First-principles data

Within r2SCAN+rVV10, rubidium thorium sulfide (Rb₂Th₂S₅) in Cmce (at 600 K) is found to have an a-axis κph within one 100 nm crystallite of 0.44 W/m·K, a b-axis lattice thermal conductivity of a single 100 nm grain of 0.94 W/m·K and a c-axis κph within one 100 nm crystallite of 1.0 W/m·K.
Within r2SCAN, indium aluminum phosphide (In₂AlP₃) in I4̄m2 (remark: without LO-TO splitting) is found to have an ω_max(Γ) of 414 cm⁻¹.